Simulation summary

Q: What does DFT (r2SCAN) give for gadolinium aluminum oxide (Gd3AlO6) (Cmc21)?
A: The calculated band gap E_g is 4.52 eV.